Simulation summary

[PBEsol] alpha-cristobalite SiO2 [P41212], (100) surface, 10.1 Å film: electron affinity = 4.72 eV; vs measured: SiO2 (phase not stated): electron affinity 0.9 eV
[rev-vdW-DF2] BaClBr [P4/nmm], (100) surface, 7.4 Å film: theoretical smallest direct gap = 4.575 eV
[vdW-DF-cx] MoFeSi2 (100) surface [P21, monoclinic], 9.3 Å thick film: net magnetic moment = 0.26 μB/atom
[PBEsol] CoMnHf2 (110) surface [P4/mmm, tetragonal], 4.4 Å thick film (remark: doubtful): theoretical band gap = 0.00 eV
[MACE-MPA-0 (machine-learned potential)] TiSnGeSiO8 [P1]: formation energy = -2.36 eV/atom
[MACE-MPA-0 (machine-learned potential)] SiC2N4 [Pn-3m, cubic], Al_C center, substituted fraction x = 1/8: substitution energy = 2.09 eV
[PBE] AlGa2N3 [R3, rhombohedral], Ge_Ga center (site 2 of 2), substituted fraction x = 1/16: lattice constant a = 5.532 Å, lattice constant c = 15.60 Å, mean distance from the doped site to its 4 nearest neighbours = 1.934 Å, change in volume per atom = 0.861 %
[PBE] cassiterite (stannic oxide), N_O center, substituted fraction x = 1/16: net spin moment of the cell = 1 μB, largest spin moment on one atom = 0.587 μB
[r2SCAN] t-zirconium dioxide (100) surface, 9.0 Å thick film: surface energy = 1.62 J/m2; vs measured: ZrO2 (tetragonal, P42/nmc): mean surface energy 0.9 J/m² (powder, nanostructure, surface enthalpy, nanocrystalline, area from XRD crystallite size, oxide melt solution calorimetry)
[PBE] Mo2W2Ge3Si5 [Pm, monoclinic], Si_W^0 center (next to 4 Ge and 6 Si), 24-atom supercell, elemental reference states (remark: doubtful: it includes the strain energy of another functional's geometry): formation energy = 4.29 eV
[LDA] NiPt, (110) film, about 8 Å thick ({100} on the underlying cubic axes), with Cu for the outermost Pt: net magnetic moment = 0.38 μB/atom
[r2SCAN] rock-salt yttrium monosulfide (001) surface, 10.9 Å thick film: surface energy = 0.71 J/m2